Crystal & Space group & System & measured & Method & Remark & Result \\
\hline
Ti$_{2}$WCu & P4/mmm & - & - & DFT-HSE06 & - & DOS within ~0.2 eV of E$_{F}$ 0.756 states/eV per atom; average Fermi velocity 4.298 10⁵ m/s \\
Ba$_{4}$Si$_{2}$Te$_{7}$S & Pm & - & - & DFT (LDA) & - & effective mass of electrons 0.50 m_e \\
MgZnNa4Si2Se8 & Amm2 & - & - & DFT (LDA) & - & effective mass of electrons 0.19 m_e \\
(100) Au$_{3}$InSb$_{2}$ surface & I4/mmm & 4.0 Å slab & - & DFT-HSE06 & doubtful & electron work function 4.98 eV \\
ZrZn & Pm-3m & - & a = 3.336 Å (CsCl type) & DFT-r2SCAN & - & lattice parameter a 3.323 Å \\
Sc$_{4}$C$_{3}$ & I-43d & - & - & DFT-r2SCAN & - & formation energy per atom -0.71 eV per atom \\
(110) ordered InTe$_{0.5}$S$_{0.5}$ surface & Pmn2$_{1}$ & 6.3 Å slab & - & DFT-r2SCAN & - & VBM depth below vacuum 5.52 eV \\
(001) BaAg$_{2}$GeS$_{4}$ surface & I222 & 15.9 Å slab & - & DFT-r2SCAN & - & surface energy per unit area 0.36 J/m2 \\
Mg$_{2}$ZrSnO$_{6}$ & R3 & neutral missing Mg atom (site 1 of 2), 40-atom supercell, referenced to the pure elements & - & PET-OMat-S (machine-learned potential) & - & E$_{f}$ 8.38 eV \\
TaWS4 & Pmmn & sheet, 1 layer & - & rev-vdW-DF2 & - & calculated band gap 0.00 eV \\
Nb$_{2}$W$_{4}$Mo$_{3}$ & P-3m1 & - & - & BLYP & - & DOS within ~0.4 eV of E$_{F}$ 0.514 states/eV per atom \\
Cs$_{2}$MnF$_{5}$ & P4/mmm & Zn substitutional on Mn, sublattice concentration 1/4 & - & PBEsol+U & not the ground state & M$_{tot}$ per cell 11 μB; maximum spin magnetic moment on a single atom 3.587 μB \\
half-Heusler ScNiSb & F-43m & (110) surface, 8.5 Å film & - & DFT-PBEsol & doubtful: the gap is so narrow that the bands may be crossed or inverted & calculated E$_{g}$^dir 0.107 eV \\
TiMn$_{4}$Te$_{4}$ & I4/m & - & - & PBEsol+DMFT & - & largest local d moment surviving at long times in the paramagnet 2.600 μB; highest instantaneous on-site magnetic moment of the d electrons 3.046 μB \\
ordered In$_{0.5}$Ga$_{0.5}$Te & I4/mcm & - & - & SevenNet-0 (machine-learned potential) & - & formation energy per atom -0.32 eV per atom \\
InGa$_{4}$Bi & - & film with its surfaces parallel to the (11-20) planes, approx. thickness 7 Å, Ge instead of the outermost Ga & - & DFT-PBEsol & doubtful & electron work function 4.07 eV \\
KSr$_{2}$RuO$_{5}$ & Immm & - & - & DFT-r2SCAN & not the ground state & volume 15.2 Å^3/atom \\
(110) HfRu$_{2}$Ge surface & Fm-3m & 4.4 Å slab & - & DFT-HSE06 & - & electron work function 4.13 eV \\
Al$_{2}$NP & P3m1 & Se substitutional on P (site 2 of 2), sublattice concentration 1/8 & - & DFT-r2SCAN & - & lattice parameter a 3.488 Å; c lattice constant 11.45 Å; ⟨d$_{NN}$⟩ (dopant site, 4-fold coordination) 2.427 Å; relative change in volume per atom 0.424 % \\
ZnPS$_{3}$ & - & Cd substitutional on Zn in a sheet, sublattice concentration 1/6 & - & TASK & - & VBM depth below vacuum 6.64 eV \\
Cu8Li3Zn3 & C2/m & - & - & PET-MAD-S 1.6 (machine-learned potential) & - & G$_{H}$ 46.43 GPa; modulus of elasticity (Hill average) 119.9 GPa; frequency of the highest optical mode at Γ in the computed cell 460.3 cm-1; enthalpy of mixing ΔH$_{mix}$ from the Immm end members Cu$_{4}$Zn$_{3}$ and Cu$_{4}$Li$_{3}$ -52.80 meV per atom; VRH Poisson's ratio 0.291; speed of sound (longitudinal, polycrystalline) 4.696 km/s \\
Ba$_{3}$InSe$_{4}$Cl & I4/mcm & neutral missing Cl atom, 36-atom supercell, referenced to the pure elements & - & N12 & doubtful: it includes the strain energy of another functional's geometry & E$_{f}$ 3.86 eV \\
MgB$_{7}$ & C2/m & Be substitutional on Mg (2-fold site), sublattice concentration 1/8 & - & r2SCAN+SOC & doubtful: it includes the strain energy of another functional's geometry & substitution energy 1.50 eV \\
Cd2Zn2S3Se & Fmm2 & Cl substituting for S (site 2 of 2), 1 in 12 & - & DFT-HSE06 & - & calculated largest gap near E$_{F}$ 2.074 eV; calculated gap between the highest occupied and lowest unoccupied levels 0.000 eV \\